Calculated properties

[HSE] m-HfO2, nearest-neighbor Si(Hf)–Ta(Hf) pair, charge 0, spin 1/2, about C1 symmetry, nucleus: O with 1 Si at 1.70 Å and 2 Hf at 2.13 Å, 1.7 Å from the atom with the most spin: ¹⁷O isotropic hyperfine coupling constant = -28.6 MHz, ¹⁷O dipolar hyperfine coupling T (A∥ = a_iso + 2T) = -7.43 MHz, nuclear quadrupole coupling constant of ¹⁷O = 2.58 MHz, EFG asymmetry parameter η = 0.80, Voronoi spin population of the atom = 0.043 electrons, PAW-sphere s spin population of the atom = 0.003 electrons
[r2SCAN on HSE06 geometries] baddeleyite (ZrO2), nearest-neighbor Ti(Zr)–Vac(O) pair, charge +1, spin 1/2, on the O site with 3 Zr at a mean 2.09 Å, about C1 symmetry, nucleus: O with 2 Zr at 2.00 to 2.12 Å and 1 Ti at 2.11 Å, 2.11 Å from the atom with the most spin (remark: in a test radical the isotropic part was over 25% off the all-electron value): ¹⁷O isotropic hyperfine coupling constant = 2.05 MHz, ¹⁷O dipolar hyperfine coupling T (A∥ = a_iso + 2T) = -2.33 MHz
[r2SCAN on HSE06 geometries] corundum (Al2O3), nearest-neighbor Hf(Al)–La(Al) pair, charge +2, spin 1/2, about C1 symmetry, nucleus: O with 4 Al at 1.83 to 1.97 Å, 2.73 Å from the atom with the most spin (remark: in a test radical the isotropic part was over 25% off the all-electron value): ¹⁷O isotropic hyperfine coupling constant = -5.42 MHz, ¹⁷O dipolar hyperfine coupling T (A∥ = a_iso + 2T) = -5.72 MHz
[DD-PBE0 on HSE06 geometries] HfZrO4 (Pc), La on Zr's site next to interstitial H, polar orthorhombic phase, Hf and Zr in alternate (001) planes, charge +1, spin 1/2, about C1 symmetry, nucleus: O with 1 Zr at 2.13 Å, 2 Hf at 2.15 to 2.24 Å and 1 La at 2.46 Å, 4.68 Å from the atom with the most spin (remark: a lower, rearranged state exists): ¹⁷O isotropic hyperfine coupling constant = -3.32 MHz, ¹⁷O dipolar hyperfine coupling T (A∥ = a_iso + 2T) = -2.88 MHz, nuclear quadrupole coupling constant of ¹⁷O = -1.75 MHz, Voronoi spin population of the atom = 0.016 electrons